Compound & Case & Theory & Shortest adsorbate–surface Br–Cu distance [Å] \\
\hline
HBr on the bare copper (110) surface & coverage 0.93 per nm², reacted: split into Br (on Cu) and H (on Cu), 1 Br-H bond opened & RPBE & 2.43 \\